Within PBEsol, BeSe4Zn3 (space group P-43m) is found to have a hole effective mass m_h* harmonically averaged over directions of 0.301 m0.
Within PBEsol, Li2O (space group Pnma) (remark: doubtful) is found to have a hole effective mass m_h* harmonically averaged over directions of 1.500 m0.
pyrochlore In2O7Si2 (under 10 GPa) was studied in PBEsol, where its hole effective mass m_h* harmonically averaged over directions equals 1.552 m0.
Within HSE06, MgO2 (space group Pa-3) (remark: doubtful) is found to have a hole effective mass m_h* harmonically averaged over directions of 3.614 m0.
HfSn3S7Se (space group R3m) was studied in PBEsol (remark: doubtful), where its hole effective mass m_h* harmonically averaged over directions equals 0.836 m0.
Within WC, zinc-blende BeS (space group F-43m) is found to have a hole effective mass m_h* harmonically averaged over directions of 0.456 m0.
Within GLLB-SC, NaNCO (space group Cmcm) (at 8 GPa) (remark: doubtful) is found to have a hole effective mass m_h* harmonically averaged over directions of 2.903 m0.
CdMg2Se5Zn2 (space group I-4m2) was studied in PBEsol, where its hole effective mass m_h* harmonically averaged over directions equals 0.345 m0.
Within rSCAN, Ba2BiS8Sb3 (space group Cm) is found to have a hole effective mass m_h* harmonically averaged over directions of 1.009 m0.
GeO8Si2Sn (space group Pm) (lattice fixed to that of TiGeSi2O8) was studied in r2SCAN, where its hole effective mass m_h* harmonically averaged over directions equals 1.347 m0.
Within r2SCAN, CdCu2Ga2S6Zn (space group P1) (+1.2% isotropic strain within the (001) plane) is found to have a hole effective mass m_h* harmonically averaged over directions of 0.485 m0, a strain energy per atom of 2.737 meV atom⁻¹ and an average in-plane normal stress (+ tensile, − compressive) of 1.812 GPa.
Within r2SCAN+D3(BJ), C6Cl2N4S2 (space group P21/c) (under 2 GPa) is found to have a hole effective mass m_h* harmonically averaged over directions of 2.939 m0.